{"formula": "Fe2Pd2NiPt5", "sg": "P1", "xc": "EAM (force field)", "volume [Å³ per atom]": 14}
{"formula": "BaAg5Ga2", "sg": "Immm", "case": "(010)-oriented surface, 7.5 Å slab", "xc": "DFT (r2SCAN)", "work function [eV]": 3.5}
{"formula": "PdAl2", "case": "slab model of the (110) surface, around 15 angstroms thick, outermost aluminum swapped out for cadmium", "xc": "optB86b-vdW", "work function [eV]": 4.4}
{"formula": "Mo2SSeTe2", "case": "ultrathin sheet", "xc": "N12", "remark": "doubtful", "electron affinity [eV]": 3.7}
{"formula": "YCoSb2", "sg": "P4/nmm", "case": "neutral vacant Y site (VY), supercell of 32 atoms", "xc": "hybrid DFT (HSE06)", "density of states within about 0.4 eV of the Fermi level [states/eV per atom]": 0.329, "spin polarisation near the Fermi level [%]": -20.16, "net spin moment of the cell [μB]": 14.77, "largest spin moment on one atom [μB]": 1.827}
{"formula": "Ca2HgBr6", "sg": "C2/m", "case": "neutral vacant Ca site (VCa), 27-site supercell, all Δμ = 0 relative to the elemental phases", "xc": "HSE06+D3(BJ)", "remark": "doubtful: it includes the strain energy of another functional's geometry", "formation energy [eV]": 8.8}
{"formula": "Ta2Co", "sg": "I4/mcm", "case": "Pd atom occupying a Co lattice site (PdCo), 1 of 8 replaced", "xc": "AM05", "remark": "doubtful: the average over energy may be far from the value at the Fermi level itself, and can even change the other way", "density of states within about 0.4 eV of the Fermi level [states/eV per atom]": 0.910}
{"formula": "LaPd2GeSb", "sg": "Cmme", "case": "Sn substituting for Ge, 1 in 6", "xc": "r2SCAN+SOC", "density of states within about 0.4 eV of the Fermi level [states/eV per atom]": 0.415}
{"formula": "GaPt3Ag12", "sg": "Im-3m", "xc": "DFT (r2SCAN)", "density [g/cm³]": 12.11, "mean distance to the nearest neighbour [Å]": 2.869, "lattice constant a [Å]": 8.116, "mean distance from Pt to its 12 nearest neighbours [Å]": 2.870, "mean distance from Ga to its 12 nearest neighbours [Å]": 2.869}
{"formula": "SrGe2P2", "sg": "R-3m", "case": "S atom occupying a P lattice site (SP), 1 of 14 replaced", "xc": "SevenNet-l3i5 (machine-learned potential)", "remark": "doubtful: it includes the strain energy of another functional's geometry", "substitution energy [eV]": -0.8}
{"formula": "In5GaN6", "sg": "R3", "case": "P atom occupying a N lattice site (PN) (site 4 of 4), 1 of 12 replaced", "xc": "DFT (r2SCAN)", "lattice constant a [Å]": 6.119, "lattice constant c [Å]": 17.28, "mean distance from the doped site to its 4 nearest neighbours [Å]": 2.413, "change in volume per atom [%]": 4.775}
{"formula": "Hf2ZrCrN4", "sg": "Pmmm", "xc": "DFT-LDA", "theoretical band gap [eV]": 0.0}